DFT results

compound & symmetry & method & result & experimental value \\
\hline
B3 BeTe & - & MPB, on r2SCAN with the gap of HSE06 & shortest wavelength with anomalous dispersion in a waveguide 613 nm & - \\
β-Ga$_2$Se$_3$ & - & GLLB-SC & calculated energy gap at the GLLB-SC level 2.03 eV & band gap 1.98 eV (β, 300 K, electrical) \\
AsTe$_3$ & #166 & Meep, on r2SCAN+rVV10 & WGP ER (λ = 193 nm) 7.7 dB; wire-grid polarizer transmittance at 193 nm 51 % & - \\
Nb$_2$NiMg$_2$O$_8$ & #15 & r2SCAN meta-GGA & shear modulus 72 GPa; Young's modulus of elasticity 188 GPa & - \\